hafnium(IV) silicate [I4₁/amd, #141]
functional: GLLB-SC
theoretical energy gap at the GLLB-SC level: 8.74 eV
experiment: HfSiO4 (amorphous): band gap 6.0 eV